Crystal & Symmetry & Case & Theory & Distance from Cr to its nearest atom (in the bulk, charge 0) [Å] & Löwdin charge of Cr (in the bulk, charge 0) [e] & Hirshfeld moment of Cr (in the bulk, charge 0) [μB] & Relaxation volume (in the bulk, charge 0) [Å³] \\
\hline
SiC & P63mc & Cr on Si's site at the Si core of the Frank partial of vacancy type, 4H polytype, Burgers vector 1/4[0001], line along ⟨11-20⟩, fault plane (0001), lowest core structure found, one defect per 12.3 Å of line & DFT-r2SCAN & 1.95 & 1.12 & 1.94 & 3.0 \\